Computed values

Formula  Space group  Case  Functional  Remark  Result
polar Pca2₁ Hf<sub>0.5</sub>Zr<sub>0.5</sub>O<sub>2</sub> containing Yb on 6.25% of cation sites together with compensating O-site vacancies on 1.56% of O sites  -  stress-free, one quasi-random Hf15Zr15Yb2O63 cell  LDA  -  mean strain-clamped static permittivity, electronic plus ionic 22.6; static dielectric constant for E ∥ a (long axis), clamped cell 19.8; low-frequency dielectric constant along [010], clamped cell 24.2; static dielectric constant parallel to the polarization axis c at constant strain 23.8
3C-SiC  No. 216  F<sub>C</sub>, 3C polytype, charge +2, spin 1/2, about C3v symmetry, nucleus: C with 4 Si at 1.88 to 1.89 Å, 6.56 Å from the atom with the most spin, mean of 3 alike  HSE06  probably depends on the cell's size  isotropic ¹³C hyperfine coupling constant 10.3 MHz; b(¹³C) (where A∥ = a + 2b) 0.03 MHz; N↑ − N↓ in the atom's Voronoi cell 0.002 electrons; integrated s spin density inside the atomic PAW sphere 0.001 electrons
Rh  No. 225  Ar<sub>i</sub> diffusion, under 1 bar of Ar, as if the solution stayed dilute and no compound formed  r²SCAN + harmonic transition-state theory  not checked against measurements; the small cell strains the interstitial, raising its energy; the small cell strains the saddle, raising its energy  log10 permeability in atoms/(m·s) at 100 °C -161.0; log10 permeability in atoms/(m·s) at 400 °C -82.4; log10 permeability in atoms/(m·s) at 800 °C -45.9
flake-C13 adsorbed on Ir(211)  -  flake-C13: three fused rings of six bare carbon atoms, around one that they share  optB88-vdW//rev-vdW-DF2  the same calculation in rev-vdW-DF2 missed its lab check  formation energy with CH<sub>4</sub>(g) and H<sub>2</sub>(g) as reference states 20.55 eV
wurtzite GaN alloyed with Zn and Zr at 16.7% and 16.7% of the cation sites, respectively  -  (0001) film at +2% biaxial strain, one quasi-random Ga32Zn8Zr8N48 cell  HSE06 on r²SCAN+rVV10 geometries  this method missed its lab check  computed bandgap energy (counting any defect levels) 2.54 eV
Hf<sub>0.5</sub>Zr<sub>0.5</sub>O<sub>2</sub> on SiO<sub>2</sub> (both amorphous)  -  O atom (bonded to 2 Si at 1.63 Å with an angle of 130°; 0.1 Å into the amorphous Hf0.5Zr0.5O2 from the interface) in a stack  HSE06 ΔSCF  atoms' shifts narrowly missed their lab check; one small model of the interface  O 1s core-level shift with respect to the mean binding energy in the a-Hf<sub>0.5</sub>Zr<sub>0.5</sub>O<sub>2</sub> interior 1.60 eV
fluorine impurity at the (11-22)[1-100] symmetric tilt boundary in hexagonal close-packed ruthenium  -  most stable interstitial site, one solute atom per 0.95 nm²  r2SCAN  this method missed its lab check  solute segregation energy, referenced to a substitutional site in bulk Ru (negative values favour segregation) 0.10 eV
amorphous In-Ga-Zn-O (In:Ga:Zn = 4:1:1)  -  O atom (bonded to 3 In and 1 Ga; 3.82 Å from the defect) at interstitial H (charge -1; as a hydroxyl; nearest metals In at 2.3 Å, Zn at 2.4 Å, In at 2.6 Å, In at 2.7 Å and In at 3.4 Å)  r2SCAN  not checked against measurements; a learned potential made the glass; it may ionize in a larger cell; metals trap two of the electrons, and in HSE06 such forms are almost never as stable as charge +1; includes a lasting rearrangement of the glass; without the cell's charged background, about 0.2 eV higher per unit of positive charge; with the core hole its sign may differ  O 1s binding energy shift in the initial-state approximation, relative to the O mean in the pristine film -0.30 eV; O 1s binding energy shift without final-state effects, relative to the same atom in the absence of the defect 0.16 eV